First-principles data

Formula  Symmetry  Functional  Result
Ca₂PtSe  No. 123  GGA-PBEsol  VRH shear modulus G 28.24 GPa; Hill-averaged Young's modulus 72.36 GPa; elastic stiffness constant C11 90.63 GPa; elastic stiffness constant C12 54.80 GPa; elastic stiffness constant C13 20.56 GPa
Cu₂ZnZrSe₄  No. 82  PET-OMAD-S (machine-learned potential)  VRH shear modulus G 14.97 GPa; Hill-averaged Young's modulus 41.79 GPa; elastic stiffness constant C11 79.42 GPa; elastic stiffness constant C12 60.25 GPa; elastic stiffness constant C13 60.05 GPa; elastic stiffness constant C33 82.87 GPa
CdZn3S2Se2  Amm2  PET-OMAD-S (machine-learned potential)  VRH shear modulus G 25.70 GPa; Hill-averaged Young's modulus 68.02 GPa; Hill-averaged Poisson ratio 0.323; polycrystalline longitudinal elastic wave velocity vl 4.443 km s⁻¹; polycrystalline transverse sound velocity 2.271 km s⁻¹; ΘD (elastic) 269.9 K
CaLaZn₄  No. 216  PET-OMat-S (machine-learned potential)  VRH shear modulus G 22.33 GPa; Hill-averaged Young's modulus 57.93 GPa; elastic stiffness constant C11 72.25 GPa; elastic stiffness constant C12 35.27 GPa; elastic stiffness constant C44 25.33 GPa; Hill-averaged Poisson ratio 0.297
PdPt₇Si₄  No. 121  MACE-MPA-0 (machine-learned potential)  VRH shear modulus G 48.88 GPa; Hill-averaged Young's modulus 134.8 GPa; frequency of the highest optical mode at Γ in the computed cell 374.0 1/cm; Hill-averaged Poisson ratio 0.378; polycrystalline longitudinal elastic wave velocity vl 4.219 km s⁻¹; polycrystalline transverse sound velocity 1.866 km s⁻¹
Al₃NPAs  No. 44  GGA-PBEsol  VRH shear modulus G 50.00 GPa; Hill-averaged Young's modulus 128.9 GPa; Hill-averaged Poisson ratio 0.289; empirically estimated Vickers hardness 7.550 GPa; polycrystalline longitudinal elastic wave velocity vl 7.186 km s⁻¹
W₂PtNi  No. 25  MACE-MPA-0 (machine-learned potential)  VRH shear modulus G 103.9 GPa; Hill-averaged Young's modulus 279.3 GPa; Hill-averaged Poisson ratio 0.345; polycrystalline longitudinal elastic wave velocity vl 4.974 km s⁻¹; polycrystalline transverse sound velocity 2.421 km s⁻¹; ΘD (elastic) 331.6 K
MgAg2SiSe2S2  Pc  PET-OMAD-S (machine-learned potential)  VRH shear modulus G 15.41 GPa; Hill-averaged Young's modulus 42.13 GPa; frequency of the highest optical mode at Γ in the computed cell 503.1 1/cm; energy of mixing ΔE_mix (reference states: MgAg₂SiSe₄ and MgAg₂SiS₄, both in space group Pmn21) 3.196 meV atom⁻¹; Hill-averaged Poisson ratio 0.367; polycrystalline longitudinal elastic wave velocity vl 4.033 km s⁻¹